DFT results

K2AuBi (space group Cmcm), Ge on the Bi site, sublattice concentration 1/8
functional: mTASK
total magnetic moment per cell: 1 μB
maximum site-projected spin moment: 0.305 μB

Cu2HfSe2Te (space group P-1), As on the Se site (next to 3 Cu and 1 Hf), sublattice concentration 1/8
functional: DFT-r2SCAN
substitutional energy: 1.65 eV

SrPtAl2 (space group R-3m)
functional: DFT-r2SCAN
E_form: -0.80 eV/atom

Ir4MgZnAl2 (space group I4/mmm)
functional: OFR2
calculated band gap E_g: 0.00 eV

In2Ga2AsSb3 (space group Amm2), Sn on the Ga site (next to 4 Sb), Sn doping level: 25%
functional: DFT-r2SCAN
a: 4.490 Å
b lattice parameter: 8.924 Å
c-axis length: 12.61 Å
average distance from the dopant site to its 4 nearest neighbors: 2.827 Å
change in average atomic volume: 4.127 %

Ti2WSi2 (space group P4/mbm)
functional: HISS+SOC
calculated band gap E_g: 0.00 eV

Re2STe3 (space group P-1), two-dimensional crystal, 1-layer-thick film
functional: r2SCAN+D3(BJ)-ATM
calculated band gap E_g: 1.06 eV

Ga2AsSb (space group P1), Cd substituting for Ga (site 4 of 4), 1 in 16
functional: DFT-HSE06
substitutional energy: 1.12 eV